First-principles data

According to SG4, rock-salt scandium monoselenide has a density of states within about 0.4 eV of the Fermi level of 0.606 states/eV per atom.
According to HSE06, L12 Pt3In has a density of states within about 0.4 eV of the Fermi level of 0.554 states/eV per atom.
At the PBEsol level, Y3CuAl3Si2 [P31m] shows a density of states within about 0.4 eV of the Fermi level of 0.423 states/eV per atom.
According to r2SCAN, a neutral vacant Fe site (Va_Fe) (site 1 of 3) in Fe5Pt6Ni [Cmmm] (36 atoms per supercell) has a density of states within about 0.4 eV of the Fermi level of 0.613 states/eV per atom, a spin polarisation near the Fermi level of -53.40 %, a net spin moment of the cell of 55.47 μB and a largest spin moment on one atom of 3.478 μB.
At the vdW-DF3-opt2 level, W substituting for Hf (14-fold site) in Hf2NiCu3Al2 [P3m1] (1 in 8) shows a density of states within about 0.4 eV of the Fermi level of 0.430 states/eV per atom.
At the r2SCAN level, a substitutional vanadium impurity at the Mo site in MoNi5 [F-43m] (25% V doping) shows a density of states within about 0.4 eV of the Fermi level of 0.944 states/eV per atom.
At the PBEsol level, a substitutional Cs impurity at the Ba site (Cs_Ba) in Ba2Au4Sn3Sb [C222] (1-in-6 replacement) shows a density of states within about 0.4 eV of the Fermi level of 0.475 states/eV per atom.
According to PBEsol, a neutral Ni vacancy (6-fold site) in ScNiAl [P31m] (27-atom cell) has a density of states within about 0.4 eV of the Fermi level of 0.656 states/eV per atom.
At the r²SCAN+D3(BJ)-ATM+SOC level, a substitutional Sr impurity at the Mo site (Sr_Mo) in A15 trimolybdenum silicide (1-in-24 replacement) shows a density of states within about 0.4 eV of the Fermi level of 0.481 states/eV per atom.
At the HSE06 level, Pt3PdNi2Si6 [Pmm2] shows a density of states within about 0.4 eV of the Fermi level of 0.199 states/eV per atom.
According to r2SCAN, a substitutional Hf impurity at the Ta site (Hf_Ta) (site 1 of 2) in Ta3Nb8 [C2/m] (16.7% Hf doping) has a density of states within about 0.4 eV of the Fermi level of 1.360 states/eV per atom.
According to PBEsol, a neutral vacant Sr site (Va_Sr) in SrPt3Si2 [P63/mmc] (36 atoms per supercell) (remark: doubtful) has a density of states within about 0.4 eV of the Fermi level of 0.433 states/eV per atom.
According to GAM, BaAgCuSb2 [P4/nmm] has a density of states within about 0.4 eV of the Fermi level of 0.339 states/eV per atom.
According to r2SCAN, CsRbF4 [Cmmm] has a density of states within about 0.4 eV of the Fermi level of 0.709 states/eV per atom, a shear modulus (Hill average) of 12.83 GPa, a Young's modulus (Hill average) of 32.24 GPa, an energy of mixing from CsF2 and RbF2 in the I4/mmm structure of 8.160 meV/atom, a Poisson's ratio (Hill average) of 0.257 and a longitudinal speed of sound in a polycrystal of 3.100 km/s.
According to r²SCAN+SOC, a neutral vacant La site (Va_La) in MgLa2Au3Ga4 [P-4m2] (30 atoms per supercell) has a density of states within about 0.4 eV of the Fermi level of 0.484 states/eV per atom.
At the PBEsol level, a neutral vacant Sb site (Va_Sb) in MnNi5Sb [P4/mmm] (28 atoms per supercell) shows a density of states within about 0.4 eV of the Fermi level of 1.196 states/eV per atom, a spin polarisation near the Fermi level of 20.69 %, a net spin moment of the cell of 15.91 μB and a largest spin moment on one atom of 2.992 μB.